KNa5O3 (I-4m2) by DFT-r2SCAN -> crystallographic density D_x 2.46 g/cm3, energy relative to competing phases 48 meV per atom, energy of cohesion 2.92 eV/atom
tetragonal UAsP (P4/nmm) by DFT-r2SCAN -> crystallographic density D_x 9.22 g/cm3, energy of cohesion 4.87 eV/atom, density of states at the Fermi level 0.381 per eV per atom
cubic Ar₂AgVF₆ (Fm-3m) by DFT-r2SCAN -> crystallographic density D_x 3.64 g/cm3, energy relative to competing phases 34 meV per atom, energy of cohesion 3.30 eV/atom
spinel ZnCr₂S₄ (Fd-3m) by r2SCAN+rVV10 -> crystallographic density D_x 3.99 g/cm3, energy relative to competing phases -45 meV per atom, energy of cohesion 4.15 eV/atom; vs experiment: density 4.045 g/cm³ (kalininite, spinel, natural mineral with minor Cu, V and Sb, calculated from X-ray cell)
trigonal rubidium scandium osmium oxide (RbScOsO₆) (P312) by DFT-r2SCAN -> crystallographic density D_x 4.56 g/cm3, energy of cohesion 5.24 eV/atom
orthorhombic lutetium nickel phosphide (LuNiP) (Pnma) by DFT-r2SCAN -> crystallographic density D_x 9.75 g/cm3, energy relative to competing phases 84 meV per atom, energy of cohesion 5.33 eV/atom, density of states at the Fermi level 0.084 per eV per atom
hexagonal strontium indium phosphide (SrIn₂P₂) (P6₃/mmc) by r2SCAN+rVV10 -> crystallographic density D_x 4.83 g/cm3, energy relative to competing phases -72 meV per atom, energy of cohesion 3.65 eV/atom
tetragonal lithium palladium fluoride (Li₂PdF₆) (P4₂/mnm) by DFT-r2SCAN -> crystallographic density D_x 4.06 g/cm3, energy relative to competing phases -129 meV per atom, energy of cohesion 3.69 eV/atom; vs experiment: density 4.02 g/cm³ (Na2SnF6 type, X-ray)